Calculated properties

formula & symmetry & method & unit cell dimension a [Å] & b-axis length [Å] & unit-cell parameter c [Å] & ρ_calc [g/cm^3] & avg. NN distance r_NN [Å] & angle β between the conventional lattice vectors a and c [deg] & measured \\
\hline
monoclinic InSe & C2/m, no. 12 & PBE+D3(BJ) & 11.89 & 4.140 & 4.502 & 6.212 & 2.689 & 110.8 & InSe (phase not stated): density = 5.55 g/cm³ \\